Simulation summary

crystal & symmetry & case & theory & remark & result \\
\hline
amorphous InGaZnO_x (In/Ga/Zn molar ratio 10/1/1) & - & In atom (bonded to 6 O; to 7 O without the defect; 2.38 Å from the defect) at an O vacancy (charge +2; the missing O was bonded to 2 In and 1 Ga; nearest metals Ga at 1.3 Å, In at 2.4 Å, In at 2.5 Å, Zn at 2.9 Å and In at 3.3 Å) & r2SCAN meta-GGA & such values missed their lab check, which had only other elements; a learned potential made the glass; includes a lasting rearrangement of the glass & ¹¹⁵In C_Q 173 MHz; EFG asymmetry parameter η 0.10 \\
(0001)-oriented β-Si$_3$N$_4$ with surface concentrations of 6.0 × 10¹⁴ NH$_2$/cm² and 6.0 × 10¹⁴ NH/cm² & - & C atom (in a molecule with no bond to the surface; bonded to 3 H and N; one of 6 alike) of intact adsorbed SiH(NMe2)3, areal coverage of 0.67 per square nanometer & r2SCAN ΔSCF on r2SCAN+rVV10 geometries & not checked against measurements & C 1s core-electron binding energy shift (ΔCEBE) from C attached to 3 H and one N in gaseous (Me2N)3SiH -1.01 eV; initial-state C 1s CLS (ref.: C bonded to 3 H and N in gas-phase TDMAS, SiH(NMe2)3) -0.03 eV; screening contribution to the C 1s binding-energy shift relative to C bonded to 3 H and N in tris(dimethylamino)silane vapour -0.98 eV \\
low-density a-InGaZnO$_4$ model with ρ = 5.53 g·cm⁻³ & - & hydroxyl's H at interstitial H (charge +1) & LAK on r2SCAN geometries & such values missed their lab check, which had only other elements; a learned potential made the glass; some sites aren't minima in HSE06; some sites include a lasting rearrangement of the glass & magnitude of the ²H NQCC C_Q, 37-site average 0.252 MHz; minimum magnitude of the ²H quadrupolar coupling constant C_Q over 37 sites 0.121 MHz; highest absolute value of C_Q(²H) across 37 sites 0.309 MHz; ²H C_Q magnitude std. dev. (1σ, 37 sites) 0.048 MHz; average absolute value of C_Q(²H) across the 7 O–H sites whose O has 1 Ga and 2 Zn bonded neighbors 0.259 MHz; average absolute quadrupolar coupling constant C_Q of H-2, 6 sites with its O bonded to 2 In 0.270 MHz \\
amorphous In-Zn mixed oxide with a molar In-to-Zn ratio of 2:1 & - & O atom (of a hydroxyl; neighbours In at 2.17 Å (which has 6 O), In at 2.20 Å (6 O); H at 0.972 Å; 0.97 Å from the defect) at interstitial H (charge -1; as a hydroxyl; nearest metals In at 2.4 Å, In at 2.6 Å, Zn at 2.7 Å, Zn at 2.7 Å and In at 2.8 Å) & HSE06 on r2SCAN geometries & such values missed their lab check; a learned potential made the glass; it may ionize in a larger cell; metals trap two of the electrons, and in HSE06 such forms are almost never as stable as charge +1 & ¹⁷O NMR quadrupolar coupling parameter C_Q -5.49 MHz; EFG asymmetry parameter η 0.61 \\
reconstructed amorphous Al$_2$O$_3$ with F & - & one impact of a neutral 15 eV Ar atom, incidence angle 0° from the normal, aiming point displaced 0.1 Å from the centre of the widest gap between the outermost atoms, closest approach of the incident line 0.39 Å to Al 1.4 Å down and 1.55 Å to O 0.9 Å down from the top, substrate temperature 0 K, depths taken below the uppermost host atom, with negative values above it & r2SCAN molecular dynamics & one trajectory, not a mean; a learned potential made the glass & E$_k$(projectile) at t = 1.3 fs 15.03 eV; E$_k$(projectile) at t = 8.9 fs 15.01 eV; E$_k$(projectile) at t = 16.6 fs 14.59 eV; E$_k$(projectile) at t = 24.5 fs 11.69 eV; E$_k$(projectile) at t = 32.4 fs 2.79 eV; E$_k$(projectile) at t = 44.8 fs 0.60 eV \\
gallium(III) antimonide & F$\bar{4}$3m, no. 216 & under uniaxial strain perpendicular to (111), in-plane lattice parameters fixed & r2SCAN meta-GGA & - & length of the most stretched Ga–Sb bond at 0% tensile strain 2.657 Å; length of the most stretched Ga–Sb bond at 1.2% tensile strain 2.677 Å; length of the most stretched Ga–Sb bond at 3% tensile strain 2.711 Å; length of the most stretched Ga–Sb bond at 6% tensile strain 2.774 Å; length of the most stretched Ga–Sb bond at 9% tensile strain 2.845 Å; length of the most stretched Ga–Sb bond at 12% tensile strain 2.931 Å \\
the reaction Ti(C6H6)2(g) + 1/3 Si3H8(g) → TiSi(s) + 2 C6H6(g) + 4/3 H2(g) & - & - & RPBE//rev-vdW-DF2 & this method missed its lab check, putting depositions too far uphill & ΔE$_{el}$ for the reaction -2.00 eV; free energy of reaction, ΔG$_r$, at 200 °C and a partial pressure of 1 bar for each gas -3.11 eV; free energy of reaction, ΔG$_r$, at 300 °C and a partial pressure of 1 bar for each gas -3.33 eV; free energy of reaction, ΔG$_r$, at 400 °C and a partial pressure of 1 bar for each gas -3.55 eV \\
surface reaction Si$_3$H$_8$* → SiH$_3$SiHSiH$_3$* + H* on silicon-terminated Mo$_3$Si(110) precovered with 3.7 PF$_3$/nm² & - & surface cell area 1.35 nm² & RPBE//rev-vdW-DF2 & the layer rearranges into a higher form than its reference, and a lower one may exist; the barrier may be too high, as the path starts above the reactants' lowest state & reverse reaction barrier with respect to separately adsorbed products 1.19 eV \\